## titanium trialuminide (TiAl₃) (space group I4/mmm), vacancy-mediated migration of Hf, occupying the Al lattice site, associated with a missing Al atom
optB86b-vdW on r2SCAN geometries results
remark: not checked against measurements; the host rearranges differently round the pair and the lone vacancy
solute-vacancy binding energy (positive if they attract): 0.66 eV

## NiAl (space group Pm-3m), Au migration by the vacancy mechanism, on Ni's site, paired with a vacancy of Ni
RPBE on r2SCAN geometries results
remark: not checked against measurements
solute-vacancy binding energy (positive if they attract): 0.08 eV